| Formula | Case | Theory | Remark | std. dev. over atoms of the initial-state Si 2p BE shift [eV] |
|---|---|---|---|---|
| HfO2/SiO2 on Si(001) (model 2) | mean line of the regular Si atoms inside the amorphous SiO2 on the channel's lower face in a stack | PBEsol on HSE06 geometries | one small model of the interface; the frozen core made Si's shifts 12% too large in test molecules | 0.31 |